Relaxed structures from a DFT study of these cases:
- an N vacancy with added F near the interface of SiO2 on the polar faces of GaN
- an N vacancy near the interface of SiO2 on the polar faces of GaN

They can include metastable forms and reference structures, such as a clean host or a free molecule. Learned potentials proposed many of the starting structures, and made any amorphous part.

A periodic cell (FGa79H6N74O73Si33, charge +1, net moment 1 μB), relaxed in HSE06:
266
Lattice="11.4786 0 0 -0.4415 11.4701 0 0.483 -0.349 25.1699" pbc="T T T"
N 2.303 8.858 0.441
N 8.463 7.219 0.496
N 4.594 11.12 0.609
N 9.396 4.181 0.695
N 3.217 5.743 0.714
N 0.118 6.487 0.716
N 5.411 8.023 0.684
N 1.888 0.466 0.849
N 6.248 4.886 0.77
N 10.71 9.572 0.829
N 10.314 1.195 0.909
N 7.21 1.916 0.887
N 1.012 3.475 0.853
N 7.723 10.353 0.853
N 4.091 2.721 0.954
Ga 8.038 5.443 1.202
Ga 10.259 7.746 1.246
Ga 4.069 9.356 1.214
Ga 3.712 0.88 1.348
Ga 4.982 6.225 1.338
Ga 1.876 7.076 1.26
Ga 7.198 8.551 1.317
Ga 1.028 10.096 1.312
Ga 6.758 0.107 1.383
Ga 8.982 2.437 1.434
Ga 2.76 4.007 1.433
Ga 11.13 4.748 1.359
Ga 0.564 1.709 1.495
Ga 5.869 3.149 1.462
Ga 9.456 10.896 1.491
N 8.092 5.506 3.218
N 1.9 7.054 3.249
N 10.251 7.783 3.242
N 4.088 9.319 3.221
N 6.749 0.118 3.346
N 3.674 0.892 3.331
N 11.153 4.731 3.32
N 4.982 6.265 3.308
N 7.185 8.534 3.277
N 1.019 10.076 3.278
N 0.581 1.685 3.418
N 8.948 2.446 3.393
N 5.861 3.166 3.397
N 2.77 3.988 3.369
N 9.414 10.851 3.417
Ga 6.33 4.978 3.674
Ga 0.121 6.532 3.9
Ga 8.509 7.273 3.917
Ga 5.411 8.063 3.929
Ga 2.344 8.824 3.93
Ga 10.741 9.55 3.94
Ga 1.905 0.38 3.96
Ga 10.289 1.173 4.021
Ga 7.194 1.89 3.997
Ga 4.072 2.68 3.979
Ga 1.003 3.478 3.994
Ga 9.39 4.242 3.956
Ga 3.207 5.779 3.954
Ga 7.636 10.314 3.967
Ga 4.539 11.081 3.957
F 6.697 4.62 5.655
N 1.883 0.385 5.915
N 7.183 1.879 5.941
N 4.07 2.699 5.936
N 1.015 3.462 5.926
N 9.405 4.243 5.915
N 3.204 5.783 5.898
N 0.114 6.53 5.876
N 8.495 7.279 5.888
N 5.405 8.08 5.898
N 2.338 8.841 5.894
N 10.741 9.566 5.895
N 7.637 10.304 5.924
N 4.537 11.104 5.924
N 10.283 1.166 5.968
Ga 8.945 2.448 6.541
Ga 11.184 4.731 6.536
Ga 1.883 7.059 6.513
Ga 10.278 7.813 6.538
Ga 9.409 10.822 6.547
Ga 6.758 0.09 6.572
Ga 3.627 0.882 6.558
Ga 0.591 1.677 6.569
Ga 5.815 3.023 6.612
Ga 2.754 4.014 6.568
Ga 4.923 6.336 6.643
Ga 7.168 8.54 6.582
Ga 4.089 9.335 6.582
Ga 1.004 10.089 6.58
Ga 8.231 5.558 6.652
N 1.911 7.055 8.439
N 6.755 0.141 8.526
N 3.634 0.913 8.505
N 0.6 1.673 8.522
N 8.914 2.456 8.463
N 5.84 3.234 8.5
N 2.709 4.021 8.503
N 11.134 4.719 8.475
N 10.245 7.802 8.488
N 7.182 8.559 8.542
N 9.426 10.811 8.494
N 8.023 5.508 8.555
N 4.952 6.305 8.6
N 4.114 9.33 8.553
N 1.005 10.098 8.554
Ga 10.265 1.171 9.017
Ga 0.143 6.527 9.009
Ga 7.17 1.942 9.149
Ga 4.026 2.736 9.081
Ga 9.375 4.21 9.145
Ga 4.534 11.142 9.138
Ga 1.897 0.401 9.239
Ga 0.966 3.461 9.198
Ga 6.239 5.004 9.242
Ga 3.179 5.782 9.213
Ga 8.499 7.302 9.219
Ga 5.446 8.056 9.243
Ga 2.323 8.804 9.155
Ga 10.739 9.548 9.217
Ga 7.668 10.345 9.175
N 10.223 1.189 10.889
N 0.207 6.528 10.87
N 3.979 2.769 10.954
N 7.115 1.963 11.083
N 9.345 4.212 11.069
N 3.202 5.769 11.129
N 2.363 8.808 11.098
N 7.733 10.374 11.116
N 4.523 11.162 11.113
N 0.882 3.433 11.211
N 6.205 4.962 11.245
N 8.495 7.276 11.18
N 5.47 8.07 11.249
N 1.922 0.416 11.285
N 10.78 9.491 11.252
Ga 4.112 9.356 11.502
Ga 11.093 4.851 11.612
Ga 6.791 0.165 11.706
Ga 0.421 1.575 11.713
Ga 8.916 2.419 11.668
Ga 5.71 3.126 11.736
Ga 10.336 7.599 11.684
Ga 9.53 10.915 11.681
Ga 3.74 1.059 11.751
Ga 2.697 4 11.807
Ga 8.007 5.455 11.776
Ga 1.873 7.013 11.8
Ga 7.26 8.631 11.9
Ga 1.085 10.043 11.93
Ga 4.899 6.276 11.969
O 10.606 6.054 13.052
O 10.963 0.352 13.172
O 4.872 2.061 13.207
H 2.7 3.899 13.332
H 1.63 6.961 13.309
O 6.644 -0.158 13.441
O 8.943 2.001 13.425
O 8.177 5.303 13.559
O 7.409 8.957 13.683
O 1.485 9.786 13.666
O 4.787 6.381 13.788
Si 9.828 0.944 14.25
Si 9.592 5.582 14.251
Si 7.078 10.374 14.405
O 8.507 11.133 14.726
Si 4.949 2.43 14.818
O 6.052 3.635 14.884
O 3.148 8.07 14.91
O 10.144 4.256 14.958
Si 2.386 9.494 14.956
O 3.558 10.626 14.972
Si 3.922 6.669 15.125
O 3.499 2.915 15.332
O 2.812 5.481 15.31
O 9.609 6.829 15.278
O 10.586 1.691 15.459
O 5.417 1.199 15.736
O 0.975 3.509 15.689
O 6.116 10.259 15.713
Si 10.889 3.213 15.939
Si 2.486 4.026 15.934
O 7.366 5.836 16.035
Si 4.743 11.081 15.985
Si 6.771 4.311 16.174
O 1.529 9.57 16.306
Si 8.511 6.939 16.447
O 4.777 6.776 16.536
O 7.897 3.295 16.712
O 8.186 8.515 16.673
O 10.497 9.858 16.857
O 5.618 4.441 17.306
O 10.341 3.351 17.471
O 2.623 4.121 17.515
Si 0.489 9.585 17.512
Si 9.023 9.643 17.499
O 4.248 10.806 17.495
O 8.116 10.967 17.69
Si 5.266 5.932 17.856
O 9.111 6.456 17.867
Si 8.815 3.2 18.052
O 0.531 8.159 18.3
O 0.897 10.787 18.535
O 6.599 6.425 18.685
O 8.572 1.816 18.827
Si 2.749 4.863 18.923
O 4.061 5.819 18.919
Si 4.889 -0.187 19.028
Si 8.016 0.312 18.997
O 9.388 9.198 19.018
O 8.352 4.356 19.099
Si 8.129 5.962 19.061
O 6.429 0.261 19.159
O 1.459 5.794 19.215
O 4.003 1.147 19.29
Si 0.992 7.293 19.592
O 2.913 3.648 19.953
O 4.033 10.036 20.006
Si 1.198 -0.143 20.061
O 2.265 8.04 20.246
O 1.652 1.395 20.279
Si 3.13 2.092 20.282
O 8.162 11.084 20.343
Si 9.439 10.106 20.364
O 8.595 6.62 20.452
O 10.705 11.096 20.503
O 11.23 7.135 20.645
Si 2.873 9.369 20.932
O 1.691 10.463 21.05
Si 9.767 7.366 21.282
O 9.476 8.949 21.477
O 3.955 2.191 21.669
O 5.369 0.05 22.332
O 3.245 8.931 22.464
Si 4.832 1.477 22.797
O 9.654 6.758 22.81
O 5.729 8.963 23.409
O 4.935 4.495 23.509
O 11.063 4.597 23.538
O 1.133 7.644 23.522
O 6.034 2.247 23.579
O 9.789 2.227 23.612
O 2.335 5.039 23.563
O 1.127 1.188 23.749
O 8.37 4.415 23.666
O 6.976 6.564 23.657
O 7.792 -0.243 23.831
O 4.275 6.92 23.809
O 8.305 8.641 23.831
Si 2.297 8.7 23.773
O 9.914 10.647 23.848
Ga 5.608 10.702 23.771
O 3.707 1.019 23.945
Ga 6.608 4.003 23.946
Ga 0.771 5.896 23.916
Si 8.529 7.06 23.924
O 1.646 10.195 23.882
Si 9.806 3.763 24.038
Ga 10.861 0.889 24.095
Si 3.779 5.391 24.083
Si 5.739 7.563 24.079
Si 2.318 0.273 24.257
Si 8.447 10.168 24.253
H 7.683 1.513 25.032
H 1.506 3.069 25.001
H 11.138 9.347 24.984
H 4.626 2.382 25.107

A periodic cell (FGa79H6N74O73Si33), relaxed in HSE06:
266
Lattice="11.4786 0 0 -0.4415 11.4701 0 0.483 -0.349 25.1699" pbc="T T T"
N 2.308 8.861 0.444
N 8.471 7.245 0.476
N 4.597 11.124 0.624
N 9.41 4.173 0.655
N 6.253 4.893 0.746
N 3.21 5.738 0.688
N 0.118 6.488 0.706
N 5.416 8.035 0.672
N 1.014 3.472 0.85
N 10.715 9.583 0.833
N 1.894 0.47 0.857
N 10.312 1.201 0.911
N 7.207 1.923 0.89
N 7.719 10.36 0.86
N 4.099 2.721 0.955
Ga 8.061 5.454 1.152
Ga 10.265 7.754 1.25
Ga 4.077 9.357 1.235
Ga 4.973 6.235 1.31
Ga 1.878 7.073 1.26
Ga 7.197 8.554 1.337
Ga 1.035 10.1 1.327
Ga 6.759 0.12 1.412
Ga 3.717 0.885 1.376
Ga 8.978 2.446 1.438
Ga 2.764 4.003 1.433
Ga 11.132 4.747 1.354
Ga 0.563 1.71 1.507
Ga 5.872 3.163 1.471
Ga 9.454 10.901 1.504
N 8.142 5.529 3.116
N 4.962 6.273 3.25
N 1.903 7.054 3.241
N 10.266 7.797 3.237
N 4.102 9.314 3.237
N 3.683 0.899 3.346
N 11.158 4.735 3.312
N 7.184 8.536 3.293
N 1.03 10.081 3.286
N 6.748 0.144 3.368
N 0.575 1.682 3.425
N 8.94 2.457 3.391
N 5.863 3.207 3.407
N 2.766 3.98 3.361
N 9.409 10.857 3.425
Ga 6.357 5.025 3.588
Ga 9.383 4.26 3.931
Ga 3.21 5.769 3.945
Ga 0.126 6.537 3.903
Ga 8.526 7.276 3.929
Ga 2.352 8.82 3.939
Ga 1.91 0.387 3.978
Ga 10.275 1.184 4.033
Ga 7.176 1.932 4.043
Ga 4.079 2.691 4.025
Ga 1 3.478 3.996
Ga 5.413 8.029 3.961
Ga 10.747 9.56 3.95
Ga 7.625 10.325 3.987
Ga 4.541 11.079 3.981
F 6.806 5.649 5.321
N 1.876 0.383 5.926
N 0.972 3.456 5.925
N 9.368 4.264 5.894
N 3.184 5.746 5.882
N 0.124 6.535 5.878
N 8.578 7.355 5.908
N 5.412 7.947 5.936
N 2.348 8.826 5.9
N 10.755 9.597 5.901
N 7.604 10.339 5.939
N 4.535 11.063 5.94
N 10.247 1.183 5.977
N 7.101 2.003 5.973
N 4.024 2.659 5.959
Ga 8.887 2.475 6.544
Ga 11.159 4.738 6.527
Ga 1.907 7.038 6.51
Ga 9.392 10.83 6.548
Ga 6.726 0.176 6.575
Ga 3.638 0.876 6.567
Ga 0.569 1.669 6.568
Ga 5.74 3.411 6.629
Ga 2.725 3.975 6.558
Ga 8.247 5.61 6.641
Ga 4.971 6.055 6.637
Ga 10.315 7.845 6.55
Ga 7.165 8.542 6.574
Ga 4.125 9.262 6.584
Ga 1.021 10.089 6.581
N 1.917 7.037 8.44
N 6.75 0.135 8.532
N 3.624 0.89 8.52
N 0.588 1.662 8.525
N 8.901 2.456 8.47
N 2.697 4.003 8.505
N 11.12 4.715 8.471
N 8.015 5.515 8.55
N 10.258 7.801 8.503
N 7.184 8.552 8.542
N 9.42 10.807 8.498
N 5.815 3.198 8.591
N 4.964 6.268 8.604
N 4.118 9.307 8.561
N 1.006 10.085 8.557
Ga 10.248 1.172 9.014
Ga 0.149 6.518 9.007
Ga 7.145 1.938 9.148
Ga 4.019 2.713 9.092
Ga 9.359 4.211 9.14
Ga 2.324 8.788 9.147
Ga 4.532 11.126 9.13
Ga 1.89 0.389 9.232
Ga 0.956 3.453 9.189
Ga 3.189 5.761 9.208
Ga 8.5 7.299 9.215
Ga 5.448 8.02 9.22
Ga 10.739 9.547 9.216
Ga 7.657 10.339 9.166
Ga 6.233 4.966 9.264
N 10.214 1.18 10.891
N 0.207 6.515 10.871
N 3.954 2.753 10.976
N 7.115 1.947 11.099
N 9.336 4.206 11.07
N 3.201 5.755 11.132
N 2.359 8.795 11.095
N 7.727 10.363 11.116
N 4.519 11.146 11.117
N 0.872 3.423 11.209
N 8.495 7.266 11.186
N 5.472 8.051 11.245
N 1.91 0.4 11.286
N 6.205 4.951 11.277
N 10.777 9.484 11.256
Ga 4.113 9.336 11.478
Ga 11.085 4.839 11.606
Ga 6.784 0.153 11.704
Ga 3.727 1.038 11.743
Ga 0.415 1.567 11.701
Ga 8.907 2.411 11.669
Ga 5.702 3.11 11.728
Ga 10.336 7.593 11.671
Ga 9.522 10.906 11.676
Ga 2.685 3.988 11.814
Ga 8.003 5.446 11.787
Ga 1.874 6.999 11.795
Ga 7.256 8.621 11.895
Ga 1.084 10.031 11.923
Ga 4.898 6.264 11.97
O 10.618 6.039 13.058
O 10.954 0.338 13.177
O 4.874 2.054 13.22
H 2.657 3.91 13.343
H 1.638 6.96 13.307
O 6.646 -0.155 13.447
O 8.958 2.013 13.435
O 8.186 5.297 13.574
O 7.409 8.956 13.683
O 1.488 9.781 13.666
O 4.78 6.381 13.796
Si 9.83 0.94 14.251
Si 9.604 5.577 14.254
Si 7.078 10.372 14.403
O 8.502 11.137 14.74
Si 4.955 2.426 14.82
O 6.056 3.634 14.896
O 3.146 8.072 14.932
O 10.15 4.259 14.984
Si 2.386 9.496 14.954
O 3.557 10.629 14.977
Si 3.92 6.669 15.13
O 3.509 2.916 15.346
O 2.808 5.483 15.329
O 9.616 6.829 15.281
O 10.59 1.684 15.467
O 5.421 1.199 15.748
O 0.981 3.497 15.706
O 6.115 10.253 15.715
Si 10.894 3.204 15.948
Si 2.49 4.022 15.941
O 7.366 5.841 16.043
Si 4.746 11.08 15.985
Si 6.776 4.314 16.179
O 1.525 9.579 16.305
Si 8.516 6.941 16.445
O 4.779 6.774 16.544
O 7.905 3.301 16.72
O 8.188 8.517 16.674
O 10.495 9.867 16.858
O 5.627 4.442 17.318
O 10.348 3.34 17.484
O 2.63 4.118 17.524
Si 0.487 9.592 17.51
Si 9.02 9.65 17.496
O 4.251 10.802 17.497
O 8.111 10.972 17.692
Si 5.271 5.933 17.861
O 9.114 6.461 17.868
Si 8.82 3.202 18.06
O 0.53 8.166 18.299
O 0.898 10.793 18.533
O 6.603 6.428 18.692
O 8.567 1.82 18.835
Si 2.753 4.866 18.927
O 4.068 5.819 18.927
Si 4.885 -0.182 19.027
Si 8.012 0.316 19
O 9.385 9.206 19.016
O 8.361 4.362 19.105
Si 8.135 5.968 19.063
O 6.425 0.267 19.163
O 1.464 5.801 19.21
O 3.999 1.154 19.28
Si 0.995 7.3 19.59
O 2.913 3.654 19.962
O 4.027 10.047 20.01
Si 1.196 -0.137 20.059
O 2.268 8.047 20.239
O 1.653 1.4 20.276
Si 3.132 2.096 20.283
O 8.157 11.086 20.344
O 8.602 6.632 20.45
Si 9.44 10.115 20.361
O 10.7 11.113 20.49
O 11.234 7.138 20.642
Si 2.869 9.375 20.939
O 1.682 10.464 21.048
Si 9.774 7.374 21.283
O 9.493 8.959 21.471
O 3.961 2.184 21.664
O 5.368 0.044 22.344
O 3.24 8.932 22.463
Si 4.833 1.475 22.8
O 9.654 6.777 22.809
O 5.722 8.976 23.399
O 4.94 4.505 23.48
O 11.06 4.613 23.5
O 2.338 5.053 23.526
O 1.136 7.652 23.522
O 9.816 2.228 23.564
O 6.033 2.25 23.573
O 8.37 4.397 23.636
O 6.984 6.584 23.646
O 7.788 -0.223 23.838
O 1.133 1.187 23.751
O 4.282 6.926 23.8
Si 2.302 8.704 23.784
O 8.297 8.673 23.807
Ga 5.606 10.71 23.796
O 9.911 10.658 23.85
O 3.706 1.029 23.946
Ga 6.608 4.005 23.943
Ga 0.774 5.899 23.912
Si 8.531 7.097 23.92
O 1.657 10.202 23.883
Si 9.814 3.759 24.006
Ga 10.866 0.896 24.105
Si 3.781 5.394 24.063
Si 5.742 7.577 24.073
Si 2.324 0.277 24.27
Si 8.443 10.189 24.263
H 7.672 1.514 25.037
H 1.505 3.056 24.999
H 11.143 9.363 24.989
H 4.637 2.372 25.11
